First-principles data

crystal & symmetry & system & theory & remark & Seebeck coefficient at room temperature and a carrier concentration of 1e+18 cm⁻³ [uV/K] & Seebeck coefficient at room temperature and a carrier concentration of 1e+19 cm⁻³ [uV/K] & Seebeck coefficient at room temperature and a carrier concentration of 1e+20 cm⁻³ [uV/K] & Seebeck coefficient at room temperature and a carrier concentration of 1e+21 cm⁻³ [uV/K] \\
\hline
Ba$_{3}$TiO$_{5}$ & #140 & p-type transport & HSE06 + spin-orbit coupling & - & 725 & 527 & 332 & 150 \\
Ca$_{2}$(CN$_{2}$)F$_{2}$ & #164 & free carriers (electrons) & HSE06 + spin-orbit coupling & - & -448 & -254 & -96 & -19 \\
tetragonal SrZrO$_{3}$ & - & free carriers (electrons) & r2SCAN + spin-orbit coupling & - & -539 & -345 & -171 & -56 \\
SrTiGe$_{2}$O$_{7}$ & #5 & free carriers (electrons) & HSE06 + spin-orbit coupling & The electrons are so heavy that they may hop rather than move in bands, which the calculation assumes & -749 & -551 & -354 & -162 \\